HSE06 ΔSCF predicts that an O atom (bonded to 2 Al at 1.74 Å and 1 Zr at 2.50 Å; 1.7 Å from the defect's centre; 1.8 Å into the amorphous Al2O3 from the interface) at an O vacancy (charge +2; 3.0 Å into the amorphous Al2O3 from the interface) in a stack of amorphous ZrO2 on amorphous Al2O3 (remark: atoms' shifts narrowly missed their lab check; one small model of the interface; includes a wider rearrangement of the stack) has a core-level O 1s binding-energy shift (relative to the same atom without the defect) of 0.39 eV. LAK ΔSCF on r²SCAN geometries predicts that a hydroxyl's O at interstitial H (charge -1; with two electrons trapped on metals) in In-Ga-O in the amorphous phase (In:Ga at. ratio 1:5) (remark: a learned potential made the glass; without the cell's charged background, about 0.2 eV higher per unit of positive charge; some sites may ionize in a larger cell; some sites aren't minima in HSE06; most sites include a lasting rearrangement of the glass; most sites are probably less stable than at charge +1) has a core-level O 1s binding-energy shift (relative to its element's mean in the defect-free film, mean over 33 sites) of 0.94 eV, a core-level O 1s binding-energy shift (relative to its element's mean in the defect-free film, lowest of 33 sites) of 0.23 eV, a core-level O 1s binding-energy shift (relative to its element's mean in the defect-free film, highest of 33 sites) of 2.08 eV, a core-level O 1s binding-energy shift (relative to its element's mean in the defect-free film, mean over the 11 sites where it's bonded to 2 Ga) of 1.08 eV, a core-level O 1s binding-energy shift (relative to its element's mean in the defect-free film, mean over the 4 sites where it's bonded to 3 Ga) of 1.28 eV and a core-level O 1s binding-energy shift (relative to its element's mean in the defect-free film, mean over the 12 sites where it's bonded to 1 In and 1 Ga) of 0.72 eV.